1T-hafnium disulphide in P$\bar{3}$m1, no. 164, $\mathrm{Ta_{Hf}}$ center | r2SCAN+rVV10 with HSE06 band edges | number of unpaired electrons (q = +1) 0.00 | number of unpaired electrons (q = 0) 1 | number of unpaired electrons (q = -1) 0.00
(110)-oriented Ru$_3$Al$_2$B$_2$ surface in Cmmm, no. 65, Al-terminated, with B beneath | DFT-r2SCAN | outward relaxation of surface Al atoms relative to the slab center -0.12 Å
(210)-oriented alpha-BaCu$_2$S$_2$ surface, S-terminated, with S and Ba beneath | DFT-r2SCAN | half the trace of the surface stress tensor (tensile positive) 0.2 N/m
(001)-oriented ZrNb$_2$C$_2$ surface in Immm, no. 71, C-terminated, with Nb beneath and, on the other side, Zr-terminated, with C beneath | DFT-r2SCAN | mean surface energy γ 2.74 J/m^2 | mean surface stress (f$_{xx}$ + f$_{yy}$)/2 (tension positive) 0.1 N/m